Calculated properties

the reaction CH3CH2OH* → CH3CH2O* + H* on Mo(110) precovered with 5.3 I per nm², 1.12 nm² cell | r2SCAN+rVV10//rev-vdW-DF2 (remark: the same calculation in rev-vdW-DF2 missed its lab check on clean surfaces' barriers; the layer rearranges into a higher form than its reference, and a lower one may exist; any barrier to entering the layer is left out) | E_TS − E(gas-phase reactant) -0.43 eV